Simulation summary

We ran harmonic transition-state theory on r2SCAN+rVV10//rev-vdW-DF2 on dissociation of cyclo[CH(SiH₃)CHCHCHCH]* into cyclo[CH(SiH₂)CHCHCHCH]* and H* on the Ni-terminated (100) slab of δ-Ni₂Si (b < a < c) (remark: the same calculation in rev-vdW-DF2 missed its lab check on barriers; it probably has a faster way to split) and found that its log10 of the forward rate constant in s⁻¹ (200 °C) is 13.0, its log10 of the forward rate constant in s⁻¹ (300 °C) is 13.1, its log10 of the forward rate constant in s⁻¹ (400 °C) is 13.1, its log10 of the backward rate constant in s⁻¹ (300 °C, per site at unit coverages) is 11.0 and its log10 of the reaction probability per collision from the gas (300 °C) is 0.0.
When Si(C)-V(C) in 4H-SiC (4H polytype, charge -1, spin 1/2, on the quasi-cubic site of C and the quasi-cubic site of C, about C1 symmetry, nucleus: C with 4 Si at 1.86 to 1.92 Å, 4.77 Å from the atom with the most spin) is calculated with r2SCAN on HSE06 geometries (remark: in a test radical the isotropic part was over 25% off the all-electron value), the isotropic ¹³C hyperfine coupling a is 15.0 MHz and the axial ¹³C hyperfine coupling b (A∥ = a + 2b) is 3.25 MHz.
When one hydrogen atom on defect-free free-standing hexagonal bilayer SiO₂ (at the maximum of the minimum-energy path through the sheet) is calculated with r2SCAN+rVV10, the distance from the sheet's mid-plane is 2.50 Å, the Bader charge of H is 0.01 e, the magnetic moment in the PAW sphere of H is 0.38 μB, the shortest distance from the guest H to the sheet's O is 2.65 Å, the shortest distance from the guest H to the sheet's Si is 3.15 Å and the largest displacement of an atom of the sheet is 0.03 Å.
We ran r2SCAN+rVV10 on polar orthorhombic (Pca21) Hf₀.₅Zr₀.₅O₂ with Gd on 6.25% of the cation sites and compensating vacancies on 1.56% of the O sites ((001) film, biaxial strain ε = +2%, one quasi-random cation arrangement in a Hf₁₅Zr₁₅Gd₂O₆₃ cell) (remark: not checked against measurements) and found that its mean static permittivity (at fixed strain) is 25.4, its static permittivity normal to the film (at fixed strain) is 26.8, its mean optical permittivity is 4.82, its static permittivity along the long axis a (at fixed strain) is 21.3, its static permittivity along b (at fixed strain) is 28.1 and its static permittivity along the polar axis c (at fixed strain) is 26.8.
When the C interstitial at the asymmetric Σ75 (3 4̄ 0)/(2 1̄1 10) GB (θ = 52.2°) in CsCl-structured RuAl (site 65 of 125, sorted from most to least stable with an ML potential, 0.75 solute atoms nm⁻²) is calculated with RPBE (remark: not checked against measurements), the segregation energy from its most stable site in bulk RuAl (negative if bound) is 0.18 eV.
We ran r2SCAN on r2SCAN+rVV10 geometries on a Mo atom (bonded to 2 O and 2 Cl, and to 2 O of the surface) of intact adsorbed MoO2Cl2 on bare monoclinic HfO2(001) (coverage 0.95 per nm²) (remark: the surface is metastable, as it has a lower form; partly dissociated, with a bond stretched by over 18%; at best metastable, as a reacted form is lower; a bond of the surface opens) and found that its Bader charge of Mo (ground state) is 2.65 e.
We ran optB88-vdW//rev-vdW-DF2 on CHC* + O* → C2* + OH* on Rh(111) (remark: not checked against measurements) and found that its reaction energy (each species adsorbed separately) is 0.85 eV.
We ran DLPNO-CCSD(T)/CBS//B3LYP-D4 plus ωB97M-V/SMD solvation on the hydrolysis of the Si–O bond in SiH₂(OH)–OSiH₃ (hydrogen silsesquioxane cluster model) in water (neat H₂O, associative path, 3 added explicit H₂O) (remark: this method missed its lab check) and found that its Gibbs energy barrier at 25 °C (largest rise from the reactants or any minimum reached first) is 94.2 kJ/mol and its log10 of the Eyring rate per bond in s⁻¹ (25 °C, in pure water) is -3.7.
We ran DFT (PBEsol) on the La_Hf substitution in the Ti₃AlC(001)/amorphous HfO₂/Ti₃AlC(001) sandwich (N = 7.2×10¹³ cm⁻², 2.7 Å from the electrode's outermost plane at interface 1, site with 1 Al and 5 O bonds) (remark: one site in one model; the oxide holds a little charge at the Fermi level; only its sign was checked against measurements) and found that its shift of the electron barrier (positive if the effective work function rises) is 0.10 eV.
We ran DFT-LDA on layered hexagonal (held flat) AlN with Ca on 4.17% of the cation sites and Ta on 2.08% of the cation sites (stress-free, one quasi-random Al45Ca2TaN48 cell) (remark: not checked against measurements) and found that its lattice constant a is 3.312 Å and its lattice constant c is 4.146 Å.
We ran rev-vdW-DF2//r2SCAN+rVV10 on the reaction Ru(tmm)(CO)3 → Ru(tmm)(CO)2* + CO* (Ru(tmm)(CO)3 = tricarbonyl(trimethylenemethane)ruthenium) at a full inhibitor layer of (dimethylamino)trimethylsilane (bound by SiMe3(NMe2) → SiC5H14N* + ½ H2; 2.0 per nm²), less one molecule per cell, on bare Mo(110) (1.54 nm² cell) (remark: not checked against measurements; from a constrained structure, not a true saddle) and found that its transition-state energy (relative to the separated reactants) is -4.59 eV, its activation barrier (from the adsorbed state) is 0.46 eV and its shift of the transition-state energy by the inhibitor (inhibited less uninhibited surface, each at its best site) is 0.17 eV.
When the reaction [C6H5S]* + HfCl4 → Cl* + [C6H5S]HfCl3 at a full inhibitor layer of benzenethiol (bound by PhSH + NH2* → C6H5S* + NH3; 3.4 per nm²), less one molecule per cell, on amorphous Si3N4 with 4.3 NH2 and 4.3 NH per nm² (1.16 nm² cell) is calculated with HSE06-D3(BJ)//r2SCAN+rVV10 (remark: not checked against measurements; its edge-sharing tetrahedra may be unusually reactive; one patch of a glass that a learned potential made; the slab has a lower form), the reaction energy (from the separated reactants to the adsorbed products) is -0.97 eV and the reaction energy (from the separated reactants to the separated products) is 0.76 eV.
We ran ωB97M-V//ωB97X-D3(BJ) on the gas-phase dissociative ionization e⁻ + Sb(SiH3)3 → Sb(SiH3)2⁺ + SiH3 + 2 e⁻ (remark: not checked against measurements) and found that its thermochemical threshold energy at 0 K is 10.52 eV.
When the reaction SiClOC(CH3)(CHC(CH3)(O))* → SiOC(CH3)(CHC(CH3)(O))* + Cl* on Si-terminated MnP-type RhSi(011) (axes b < a < c) is calculated with r2SCAN+rVV10//rev-vdW-DF2 (remark: the same calculation in rev-vdW-DF2 missed its lab check), the activation barrier from the adsorbed reactant is 0.54 eV.
We ran optB88-vdW//rev-vdW-DF2 on atomic iodine adsorbed as a layer on Al-terminated Al₃Ti(110) (in-plane cell area 1.4 nm²) (remark: not checked against measurements) and found that its mean formation energy per adsorbate (0.7 per nm², against I2(g)) is -1.62 eV, its mean formation energy per adsorbate (2.1 per nm², against I2(g)) is -1.64 eV, its mean formation energy per adsorbate (2.9 per nm², against I2(g)) is -1.65 eV, its mean formation energy per adsorbate (3.6 per nm², against I2(g)) is -1.65 eV, its mean formation energy per adsorbate (4.3 per nm², against I2(g)) is -1.66 eV and its mean formation energy per adsorbate (5.0 per nm², against I2(g)) is -1.59 eV.
We ran transition-state theory with Eckart tunneling on ωB97M-V//ωB97X-D3(BJ) on the gas-phase reaction Si(CH3)3(N(CH3)2) + Si(OCH3)(OSiH3)3 → Si(CH3)3(OCH3) + Si(OSiH3)3(N(CH3)2) (second reactant: a molecular model of a methoxy group; surface modeled: silica) (remark: not checked against measurements; part of the path wasn't followed, so the barrier may be higher) and found that its log10 of the reaction probability per collision (100 °C, high-pressure limit) is -19.6, its log10 of the reaction probability per collision (200 °C, high-pressure limit) is -17.6, its log10 of the reaction probability per collision (300 °C, high-pressure limit) is -16.2 and its log10 of the reaction probability per collision (400 °C, high-pressure limit) is -15.2.